Compound & Case & Functional & Remark & Result \\
\hline
Ti diffusion along the coincidence interface of Mo(001) with TiN(001) & matched at 8:9 surface cells, rotated by 45°, TiN strained by -0.7% and -0.7% & RPBE & the same calculation in r2SCAN missed its lab check; an idealized interface & Em(Ti_Mo–V_Mo) along [010] 1.68 eV; Em(Ti_Mo–V_Mo) along [-100] 1.68 eV; Ti interstitial(cy) migration barrier along [010] 2.19 eV; Ti interstitial(cy) migration barrier along [-100] 2.19 eV \\
intermediate in the aqueous cleavage of the Si-Cl bond of Si(SiH3)3-Cl (a cluster model of silicon after a halogen's etch) by HF2⁻ & 4 further explicit waters, etchant at 1 mol/L, associative path; at this point: adduct & ωB97M-V/SMD//B3LYP-D4 & - & bond order (Wiberg) of the Si–Cl linkage to the departing fragment 0.26; IAO net charge q(Si) of the central atom 0.47 e; intrinsic atomic orbital (IAO) charge of the departing chlorine -0.70 e; WBI(Si–F, new bond) 0.46 \\
cleavage of the Si–O bond in Si(CH3)2(OH)-OSi(OH)3, a molecular model of low-k organosilicate glass, by aqueous HF + H3O⁺ & 3 additional explicit water molecules, 1 M preassociated etchant, direct pathway without adduct formation & ωB97M-V/SMD//B3LYP-D4 & this method missed its lab check & ΔG(separated reactants → reactant complex) at 25 °C 13.2 kJ mol⁻¹; relative Gibbs energy of the post-reaction complex (25 °C, separated reactants as zero) 2.6 kJ mol⁻¹ \\
a-InGaZnO4 model prepared by cooling at 270 K/ps & Zn atom (with a share of the trapped electrons; neighbours O at 1.90, 1.96 and 2.00 Å; nearest metal Ga at 2.53 Å; 1.83 Å from the defect) at an O vacancy with one H 2.1 Å away (charge -1; as H on metal; the missing O was bonded to 1 Ga and 3 Zn; the metals nearest to the vacant site are Ga at 1.7 Å, Zn at 1.8 Å, Zn at 2.0 Å, Zn at 2.6 Å and Zn at 2.7 Å) & HSE06 on r2SCAN geometries & such values missed their lab check; a learned potential made the glass; it may ionize in a larger cell; metals trap two of the electrons, and in HSE06 such forms are almost never as stable as charge +1; includes a lasting rearrangement of the glass & C_Q (e²qQ/h) of ⁶⁷Zn 21.2 MHz; EFG asymmetry parameter η 0.82 \\